Calculated properties

[optB88-vdW//rev-vdW-DF2] reaction Si3H8* → SiH3SiH2SiH2* + H* on Ni/Si-terminated NiSi(111) precovered with 1.9 (Cp) per nm², in-plane cell area 1.54 nm² (remark: the same calculation in rev-vdW-DF2 missed its lab check on clean surfaces' barriers; getting through the layer probably has a higher barrier; the clean surface's cell may differ in width): change in apparent activation energy relative to the clean surface, both measured from the gas phase = 0.04 eV
[optB88-vdW//rev-vdW-DF2] the reaction Ru(CH2CHCHCH2)(PhEt)* → Ru(CH2CHCCH2)(PhEt)* + H* on Ru(10-15) precovered with 5.9 NH per nm², 1.69 nm² cell, PhEt: ethylbenzene (remark: the same calculation in rev-vdW-DF2 missed its lab check on clean surfaces' barriers; the layer rearranges into a higher form than its reference, and a lower one may exist; the search may have missed a lower arrangement of the layer; it binds differently on the clean surface): change in apparent activation energy relative to the clean surface, both measured from the gas phase = 2.47 eV
[rev-vdW-DF2] the reaction Ti(N(CH3)2)3(Cp)* → Ti(N(CH3)2)2(Cp)* + N(CH3)2* on Si-terminated C54-TiSi2(111) precovered with 17.6 Ti per nm², 1.82 nm² cell (remark: this method missed its lab check on clean surfaces' barriers; the surface itself rearranges; it binds differently on the clean surface): change in apparent activation energy relative to the clean surface, both measured from the gas phase = -2.53 eV
[rev-vdW-DF2] reaction Al(CH3)* → Al* + CH3* on Al/Rh-terminated RhAl(110) precovered with 15.8 Al per nm², in-plane cell area 1.01 nm² (remark: this method missed its lab check on clean surfaces' barriers): change in apparent activation energy relative to the clean surface, both measured from the gas phase = 0.67 eV
[optB88-vdW//rev-vdW-DF2] MoBr4* + Al* → MoBr3* + AlBr* over Mo(110) at an Al precoverage of 14.3 per nm², in-plane cell area 1.12 nm² (remark: the same calculation in rev-vdW-DF2 missed its lab check on clean surfaces' barriers; the clean surface was searched harder than the layer): change in apparent activation energy relative to the clean surface, both measured from the gas phase = 3.01 eV
[r²SCAN+rVV10//rev-vdW-DF2] CH3CH2I* → CH2CH2I* + H*, Rh(111), 2.5 Me-amd nm⁻² precoverage, 1.57 nm² cell, Me-amd: N,N'-dimethylacetamidinate (remark: the same calculation in rev-vdW-DF2 missed its lab check on clean surfaces' barriers; the slab's lower magnetic state isn't used; a reactant or product has no intact minimum; the clean surface's cell may differ in width): change in apparent activation energy relative to the clean surface, both measured from the gas phase = 1.14 eV
[RPBE//rev-vdW-DF2] Ir(CH2CHCH2)(CO)3* + O* → Ir(CH2CCH2)(CO)3* + OH* over Ir(111) at an O precoverage of 7.4 per nm², in-plane cell area 1.61 nm² (remark: the barrier may be far too high, as the path may not begin at the reactant's lowest pose; the clean surface was searched harder than the layer; the clean surface's cell may differ in width): change in apparent activation energy relative to the clean surface, both measured from the gas phase = 2.30 eV
[r²SCAN+rVV10//rev-vdW-DF2] reaction Ti(CH3)Cl3* + H* → TiCl3* + CH4* on Al-terminated γ-TiAl(110) precovered with 8.8 H per nm², in-plane cell area 1.37 nm² (remark: the same calculation in rev-vdW-DF2 missed its lab check on clean surfaces' barriers; the slab's lower magnetic state isn't used): change in apparent activation energy relative to the clean surface, both measured from the gas phase = -0.23 eV
[RPBE//rev-vdW-DF2] the reaction ScBr3* + Al* → ScBr2* + AlBr* on Al/Sc-terminated Al3Sc(111) precovered with 16.4 Al per nm², 1.16 nm² cell (remark: the surface itself rearranges; the layer rearranges into a lower form than its reference): change in apparent activation energy relative to the clean surface, both measured from the gas phase = 0.36 eV
[optB88-vdW//rev-vdW-DF2] reaction Si2Cl6* → 2 SiCl3* on Si-terminated IrSi(011) (axes b < a < c) precovered with 3.8 PF3 per nm², in-plane cell area 1.57 nm² (remark: the same calculation in rev-vdW-DF2 missed its lab check on clean surfaces' barriers; only an estimate, as no saddle converged; the clean surface's value is doubtful; it binds differently on the clean surface): change in apparent activation energy relative to the clean surface, both measured from the gas phase = 1.36 eV
[RPBE//rev-vdW-DF2] reaction Co(iPr-dad)2* → Co(CH3CH(CH3)NCHCNCH(CH3)CH3)(iPr-dad)* + H* on Co/Si-terminated CoSi(100) precovered with 3.8 I per nm², 1.56 nm² cell, iPr-dad: 1,4-diisopropyl-1,4-diazabutadiene (remark: the search may have missed a lower arrangement of the layer; it binds differently on the clean surface): change in apparent activation energy relative to the clean surface, both measured from the gas phase = 0.87 eV
[RPBE//rev-vdW-DF2] reaction TiCpCl3* → Ti(cyclo[CCHCHCHCH])Cl3* + H* on Al-terminated Al3Ti(110) precovered with 2.9 CH3CH(CH2)CH3 per nm², in-plane cell area 1.4 nm² (remark: the layer rearranges into a higher form than its reference, and a lower one may exist; the search may have missed a lower arrangement of the layer): change in apparent activation energy relative to the clean surface, both measured from the gas phase = 1.38 eV
[RPBE//rev-vdW-DF2] H loss from SiH2Cl2* to give SiHCl2* and H* on the Si-terminated (10-12) facet of NbSi2 already carrying 13.7 Si adatoms per nm², in-plane cell area 1.53 nm² (remark: the layer has a lower arrangement that the search missed; the surface itself rearranges; it binds differently on the clean surface): change in apparent activation energy relative to the clean surface, both measured from the gas phase = 0.98 eV
[r²SCAN+rVV10//rev-vdW-DF2] reaction SiH3CH3* → SiH2CH3* + H* on Si-terminated MnP-type RhSi(011) (axes b < a < c) precovered with 8.8 CH3 per nm², in-plane cell area 1.58 nm² (remark: the same calculation in rev-vdW-DF2 missed its lab check on clean surfaces' barriers; the layer has a lower arrangement that the search missed; the barrier may be too high, as the path starts above the reactants' lowest state; counts from the reactant's rearranged layer; the top may be too high, as its layer is in a higher form than the reactant's; the search may have missed a lower arrangement of the layer; it binds differently on the clean surface): change in apparent activation energy relative to the clean surface, both measured from the gas phase = 1.47 eV
[r²SCAN+rVV10//rev-vdW-DF2] the reaction Pt(CH3)3(Cp)* → Pt(cyclo[CCHCHCHCH])(CH3)3* + H* on Si-terminated PtSi(011) (axes b < a < c) precovered with 5.7 Cl per nm², 1.58 nm² cell (remark: the same calculation in rev-vdW-DF2 missed its lab check on clean surfaces' barriers; the surface itself rearranges; the layer rearranges into a higher form than its reference, and a lower one may exist; it binds differently on the clean surface): change in apparent activation energy relative to the clean surface, both measured from the gas phase = 1.26 eV
[RPBE//rev-vdW-DF2] reaction SiH3Cl* → SiH3* + Cl* on Si-terminated tetragonal MoSi2(112) precovered with 9.7 CO per nm², in-plane cell area 1.24 nm² (remark: the layer has a lower arrangement that the search missed; the surface itself rearranges; counts from the reactant's rearranged layer; the top may be too high, as its layer is in a higher form than the reactant's; may include a further rebuilding of the surface; only an estimate, as no saddle converged; it binds differently on the clean surface): change in apparent activation energy relative to the clean surface, both measured from the gas phase = 2.58 eV
[rev-vdW-DF2] the reaction Ni(CH2CHCH2)(Cp)* → Ni(CH2CCH2)(Cp)* + H* on Si-terminated NiSi2(111) precovered with 5.2 H per nm², 1.15 nm² cell (remark: this method missed its lab check on clean surfaces' barriers; the saddle is mainly another motion than the bond's breaking; the clean surface's value is doubtful): change in apparent activation energy relative to the clean surface, both measured from the gas phase = 0.49 eV
[RPBE//rev-vdW-DF2] the reaction SiH3Cl* → SiH2Cl* + H* on Si-terminated Mo3Si(110) precovered with 5.9 I per nm², 1.35 nm² cell (remark: the layer rearranges into a higher form than its reference, and a lower one may exist; getting through the layer probably has a higher barrier; it binds differently on the clean surface): change in apparent activation energy relative to the clean surface, both measured from the gas phase = 2.25 eV
[rev-vdW-DF2] the reaction SiI2* → SiI* + I* on Si-terminated TaSi2(10-12) precovered with 15.7 Si per nm², 1.53 nm² cell (remark: this method missed its lab check on clean surfaces' barriers; the barrier may be too high, as the path starts above the reactants' lowest state; counts from the reactant's rearranged layer; the top may be too high, as its layer is in a higher form than the reactant's; the layer is metastable; the clean surface's value is doubtful): change in apparent activation energy relative to the clean surface, both measured from the gas phase = 0.20 eV
[rev-vdW-DF2] reaction Al(CH3)3* → Al(CH3)2* + CH3* on Al-terminated θ-CuAl2(001) precovered with 3.8 (Cp) per nm², in-plane cell area 1.83 nm² (remark: this method missed its lab check on clean surfaces' barriers; the barrier may be far too high, as the path may not begin at the reactant's lowest pose; the surface itself rearranges; the layer rearranges into a higher form than its reference, and a lower one may exist; the search may have missed a lower arrangement of the layer; it binds differently on the clean surface; the clean surface's cell may differ in width): change in apparent activation energy relative to the clean surface, both measured from the gas phase = 1.59 eV
[rev-vdW-DF2] SiH2CH3–H bond-breaking step SiH3CH3* → SiH2CH3* + H* on Si-terminated CoSi2(111) with 0.7 iPr-dad nm⁻² preadsorbed, 1.49 nm² cell, iPr-dad: 1,4-diisopropyl-1,4-diazabutadiene (remark: this method missed its lab check on clean surfaces' barriers; DFT didn't follow the whole path; an earlier saddle may be higher; the clean surface's cell may differ in width): change in apparent activation energy relative to the clean surface, both measured from the gas phase = -0.45 eV
[rev-vdW-DF2] H loss from AlH(CH3)2* to give Al(CH3)2* and H* on the Al-terminated (110) facet of Al3Ta already carrying 7.2 Br adatoms per nm², in-plane cell area 1.4 nm² (remark: this method missed its lab check on clean surfaces' barriers; the layer has a lower arrangement that the search missed; the barrier may be too high, as the path starts above the reactants' lowest state; the saddle has no imaginary mode on a rigid slab; the surface itself rearranges; counts from the reactant's rearranged layer; the top may be too high, as its layer is in a higher form than the reactant's; may include a further rebuilding of the surface; it binds differently on the clean surface): change in apparent activation energy relative to the clean surface, both measured from the gas phase = 1.22 eV
[rev-vdW-DF2] reaction AlH(CH3)2* → Al(CH3)2* + H* on Al-terminated RuAl(100) precovered with 1.9 chd per nm², 1.61 nm² cell, chd: 1,3-cyclohexadiene (remark: this method missed its lab check on clean surfaces' barriers; the program warned about an electronic state; the clean surface's cell may differ in width): change in apparent activation energy relative to the clean surface, both measured from the gas phase = -0.11 eV